Computed values

## gaseous HfCl2(NMe2)⁻, singlet, anion of: dichloro(dimethylamido)hafnium
ωB97X-D3(BJ) results
distance from the hafnium centre to a ligand chlorine atom: 2.409 Å
Hf–N distance: 2.035 Å
Cl-Hf-Cl bond angle: 141 degrees
θ_min(Cl–Hf–N): 109 degrees
largest Cl–Hf–N bond angle: 110 degrees

## the transition state of the gas-phase silylation HfCl4 + SiH2Cl2 → Hf(SiHCl2)Cl3 + HCl, singlet path
ωB97X-D3(BJ) results
d(Hf–Cl) of the breaking bond: 2.65 Å
MBO(Hf–Cl) for the breaking bond: 0.48
d(H–Si) of the breaking bond: 2.05 Å
MBO(H–Si) for the breaking bond: 0.20
incipient Hf–Si bond distance: 2.77 Å
Mayer bond order of the developing hafnium–silicon bond: 0.54